DFT results

TiSi (titanium monosilicide) (space group Cmmm), -3% equibiaxial strain in (001)
functional: PET-OMAD-S (machine-learned potential)
energy relative to the unstrained cell: 20.53 meV/atom
mean in-plane stress, positive in tension: -8.099 GPa

ordered Hf₀.₅Ti₀.₅N (space group P4/mmm), +1% equibiaxial strain in (100)
functional: PBEsol
density of states within about 0.2 eV of the Fermi level: 0.401 states/eV per atom
mean Fermi velocity: 7.502 10⁵ m/s
energy relative to the unstrained cell: 3.814 meV/atom
mean in-plane stress, positive in tension: 5.780 GPa